First-principles data

| Crystal | Symmetry | System | Method | Result |
|---|---|---|---|---|
| NiTlCl3 | Pnma | - | r2SCAN+U+rVV10 | heat of formation -1.09 eV atom⁻¹ |
| Sc2(SeO3)3 | P63/m | - | hybrid DFT (HSE06) | calculated direct gap Eg^dir 5.91 eV |
| CuAgCs2Cl5 | P4/mmm | - | r2SCAN+rVV10 | crystal density 3.95 g/cm³; energy relative to competing phases 4 meV/atom; E_coh per atom 3.21 eV atom⁻¹; density of states at the Fermi level 0.07 per eV per atom |
| LaB3C3 | Pm-3n | start: r²SCAN | G0W0@r2SCAN | smallest direct energy gap from single-shot GW with r²SCAN orbitals and eigenvalues 2.48 eV; r2SCAN-based G0W0 direct–fundamental gap difference 1.18 eV |
| MnThC2 | Amm2 | double counting: fixed, kelvin: 600 | PBEsol+DMFT at 600 K with a fixed double counting, paramagnetic | DMFT spectral gap in the paramagnetic state 0.0 eV; DMFT mass enhancement 3.0; DMFT Sommerfeld coefficient per mole of formula units 40.1 mJ/(mol K²); long-time μ_loc (DMFT) 1.6 μ_B; DMFT instantaneous local magnetic moment 2.42 μ_B |
| Mo5Ba2O10 | P-1 | - | r2SCAN+U | heat of formation -2.23 eV atom⁻¹ |
| Al3ZnSc2 | P63/mmc | - | DFT (r2SCAN) | V/N 17.6 Å3/atom |
| GaBrCl2 | C2/m | - | rev-vdW-DF2 | heat of formation -1.07 eV atom⁻¹ |
| Ni3ZnGa2 | P-3m1 | - | DFT (r2SCAN) | crystal density 8.93 g/cm³; energy relative to competing phases 10 meV/atom; E_coh per atom 3.87 eV atom⁻¹; density of states at the Fermi level 0.47 per eV per atom |
| VBi2AgO6 | P21 | - | DFT (r2SCAN) | calculated band gap 2.71 eV |
| Bi3LuO4Se2 | P4mm | - | HSE06+D3 | calculated band gap 1.70 eV |
| monoclinic Cu2SiS3 | - | spin-restricted | DFT (r2SCAN) | V/N 17.4 Å3/atom |